First-principles data

1. C2TiZr2 (Immm), biaxial ε∥ = +3%, (001) plane: LDA density of states within about 0.2 eV of the Fermi level 0.538 states/eV per atom
2. 2H-silver aluminate, +3.6% [11-20]/[1-100] shear strain: HSE06 mean distance to the nearest neighbour 1.948 Å, shortest distance from Al to its first shell of neighbours 1.897 Å, longest distance from Al to its first shell of neighbours 1.947 Å